First-principles data

## Si(100)-(2×1), with one OH and one H on each dimer, and every OH on the same side of the row, surface Si atom (bonded to O and 2 Si, and to C of the adsorbate; 1.4 Å below the adsorbate-free surface's top heavy atom) beside reacted NiCp2 (inserted into a surface Si-Si bond), coverage 0.85 per nm²
r²SCAN ΔSCF on r²SCAN+rVV10 geometries results
remark: its lab check passed, but had no case like this; the surface is metastable, as it has a lower form; other products may be lower
EB(Si 2p3/2) (adsorbate-free surface E_vac = 0, calibrated to one experimental line): 104.61 eV
binding energy offset of the silicon 2p3/2 photoemission peak from the substrate's own peak: 1.04 eV
initial-state contribution to the Si 2p3/2 core-level shift relative to the substrate peak: 0.52 eV
relaxation contribution to the Si 2p3/2 chemical shift with respect to the substrate peak: 0.52 eV

## clean β-Si₃N₄(0001) surface, surface Si atom (bonded to H and 3 N; 0.2 Å below the adsorbate-free surface's top heavy atom) beside reacted SiH2(NHtBu)2 (split into C8H19N2Si (on N and Si), H (on Si) and 2 × H (on N)), coverage 0.67 per nm²
PBEsol ΔSCF on r²SCAN+rVV10 geometries results
remark: its lab check passed, but had no case like this; the surface is metastable, as it has a lower form; other products may be lower
EB(Si 2p3/2) (adsorbate-free surface E_vac = 0, calibrated to one experimental line): 106.71 eV
binding energy offset of the silicon 2p3/2 photoemission peak from the substrate's own peak: -0.01 eV

## α-cristobalite SiO2(101) with 4.9 single silanols per nm², Si atom (in C4H12NO3Si; bonded to H, O and N, and to O of the surface) of the adsorbed product of the step O-SiH2(NEt2)* + O3 → O-SiH(NEt2)(OOOH)* (earlier: SiH2(NEt2)2 binds at O-H and loses NEt2 as HNEt2), coverage 0.61 per nm²
HSE06 ΔSCF on r²SCAN+rVV10 geometries results
remark: its lab check passed, but had no case like this; the product may have lower forms
EB(Si 2p3/2) (adsorbate-free surface E_vac = 0, calibrated to one experimental line): 107.97 eV
binding energy offset of the silicon 2p3/2 photoemission peak from the substrate's own peak: -0.72 eV

## clean, dimerized Si₀.₅Ge₀.₅(100) with p(2x2) dimer buckling, surface Si atom (bonded to 3 Ge, and to Cl of the adsorbate; 0.6 Å below the adsorbate-free surface's top heavy atom) beside intact adsorbed TaCl5, coverage 0.82 per nm²
PBEsol ΔSCF on r²SCAN+rVV10 geometries results
remark: its lab check passed, but had no case like this; one random arrangement of the alloy; partly dissociated, with a bond stretched by over 18%
EB(Si 2p3/2) (adsorbate-free surface E_vac = 0, calibrated to one experimental line): 104.93 eV
binding energy offset of the silicon 2p3/2 photoemission peak from the substrate's own peak: 0.64 eV

## amorphous HfO2 with 6.7 F per nm², Si atom (bonded to N and 3 C; one of 2 alike) of intact adsorbed SiMe3(NHSiMe3), coverage 0.84 per nm²
r²SCAN ΔSCF on r²SCAN+rVV10 geometries results
remark: its lab check passed, but had no case like this; one small patch, and a learned potential made the glass; the surface is metastable, as it has a lower form
EB(Si 2p3/2) (adsorbate-free surface E_vac = 0, calibrated to one experimental line): 106.33 eV

## clean NiSi(010) surface (indexed in Pnma with b as the shortest axis), surface Si atom (bonded to 4 Ni and Si, and to N of the adsorbate; 0.1 Å above the adsorbate-free surface's top heavy atom) beside intact adsorbed SiH3(NEt2), coverage 0.89 per nm²
r²SCAN ΔSCF on r²SCAN+rVV10 geometries results
remark: its lab check passed, but had no case like this; the thin slab distorts; the surface is metastable, as it has a lower form
Si 2p3/2 binding energy (referenced to the Fermi level, calibrated to one measured line): 100.21 eV
binding energy offset of the silicon 2p3/2 photoemission peak from the substrate's own peak: 0.64 eV
initial-state contribution to the Si 2p3/2 core-level shift relative to the substrate peak: 0.61 eV
relaxation contribution to the Si 2p3/2 chemical shift with respect to the substrate peak: 0.03 eV

## clean (111) surface of copper, Si atom (in BrH2Si; bonded to 2 H and Br, and to 3 Cu of the surface) of reacted SiH2Br2 (split into BrH2Si (on Cu) and Br (on Cu)), coverage 1.14 per nm²
PBEsol ΔSCF on r²SCAN+rVV10 geometries results
remark: its lab check passed, but had no case like this; other products may be lower
Si 2p3/2 binding energy (referenced to the Fermi level, calibrated to one measured line): 100.28 eV

## clean (1̄11)-oriented monoclinic ZrO₂ surface, Si atom (in C2H6ClSi; bonded to 2 C and Cl, and to O of the surface) of reacted SiMe2Cl2 (split into C2H6ClSi (on O and Zr) and Cl (on Zr)), coverage 0.75 per nm²
HSE06 ΔSCF on r²SCAN+rVV10 geometries results
remark: its lab check passed, but had no case like this; other products may be lower
EB(Si 2p3/2) (adsorbate-free surface E_vac = 0, calibrated to one experimental line): 107.08 eV